Computed values

CoSe [R-3m], sheet, 1 layer | PBEsol+DMFT | largest paramagnetic-state d-shell local moment at long times: 0.323 μB | max. instantaneous d moment: 1.525 μB | quasi-particle mass in units of the bare band mass: 1.601
NbV2 [P63/mmc, #194], (10-10) facet, slab thickness = 4.4 Å | HSE06 (remark: doubtful: it includes the strain energy of another functional's geometry) | surface energy: 2.93 J/m^2